Computed values

At the r2SCAN level, orthorhombic AlIn in Fdd2, no. 43 (remark: doubtful: it includes the strain energy of another functional's geometry) shows a configurational energy (Pmma ordering taken as zero) of -20.95 meV per atom.
At the PET-OMat-S (machine-learned potential) level, Sr3Ca3Zn2 in Pmmm shows a configurational energy (Pmma ordering taken as zero) of 1.219 meV per atom.